Computed values

Q: What does DFT (PBEsol) give for copper at the nickel position in LiNbO3-type NiTiO₃ (1 in 8) (remark: not the ground state)?
A: The substitution energy E_sub is 0.56 eV.

Q: What does hybrid DFT (HSE06) give for tin at the platinum position in Ca₂PtNiN (P4/mmm, #123) (1 in 6)?
A: The substitution energy E_sub is 1.32 eV.

Q: What does DFT (r2SCAN) give for Na substituting for In in phi-AgIn2 (I4/mcm) (1 in 16)?
A: The substitution energy E_sub is -0.36 eV.

Q: What does DFT (PBEsol) give for indium at the aluminum position (site 1 of 2) in W₃Mo₃Al₂ (Pmm2, #25) (1 in 8)?
A: The substitution energy E_sub is 1.70 eV.

Task: estimate the DFT (PBEsol) result for chlorine at the carbon position in B1 TiC (1 in 27) (remark: doubtful).
Answer: substitution energy E_sub 0.36 eV

Q: What does BEEF-vdW give for zinc at the aluminum position in Ga₃AlPAs₃ (Pmm2, #25) (1 in 4) (remark: doubtful: it includes the strain energy of another functional's geometry)?
A: The substitution energy E_sub is 1.01 eV.

Q: What does r2SCAN+rVV10 give for cobalt at the mercury position in stannite Cu₂HgSnTe₄ (1 in 4)?
A: The substitution energy E_sub is 0.39 eV.

Q: What does MACE-MPA-0 (machine-learned potential) give for antimony at the sulfur position (site 2 of 4) in In₃Ga₅Se₄S₄ (P1, #1) (1 in 8) (remark: doubtful: it includes the strain energy of another functional's geometry)?
A: The substitution energy E_sub is 1.58 eV.

Task: estimate the DFT (PBEsol) result for zinc at the aluminum position (next to 11 Al, 2 Cu, 1 Ir and 1 Ru) in RuIrCu₂Al₈ (C222, #21) (1 in 24).
Answer: substitution energy E_sub 0.60 eV

Task: estimate the DFT (PBEsol) result for gold at the silver position (site 3 of 3) in Ag₃Cu (P4/nmm, #129) (1 in 24).
Answer: substitution energy E_sub -0.28 eV

Task: estimate the mBEEF result for phosphorus at the nitrogen position (site 6 of 6) in Sc₂In₃GaN₆ (Cm, #8) (1 in 24) (remark: doubtful: it includes the strain energy of another functional's geometry).
Answer: substitution energy E_sub 2.96 eV

Q: What does DFT (PBEsol) give for As substituting for Ge (site 12 of 13) in SnGe13 (P1) (1 in 26)?
A: The substitution energy E_sub is 0.52 eV.